Calculated properties

- α-cristobalite SiO2(101) with 4.9 single silanols per nm², band of the O-H stretch of OH bonded to In (one mode per cell) at the reacting site after the step In-O-H* + HfCl4 → In-O-HfCl3* + HCl (earlier: InMe3 binds at O-H and loses Me as CH4, then H2O replaces the grafted group's Me with OH, releasing CH4 (twice)), 1.6 nm² cell: r2SCAN+rVV10 (remark: such values missed their lab check in r2SCAN+rVV10; the product may have lower forms) harmonic wavenumber 3819 cm-1, anharmonic wavenumber (Morse estimate) 3634 cm-1, harmonic wavenumber with D in place of H 2781 cm-1